Calculations on Co segregated at the Σ3 (111)[11̄0] symmetric tilt grain boundary in fcc Rh (Rh-site substitution, d = 2.2 Å from the GB plane, GB area per solute 0.75 nm²) with DFT-r2SCAN (remark: this method missed its lab check) yield an E_seg relative to a substitutional site in bulk Rh (negative if bound) of -0.06 eV.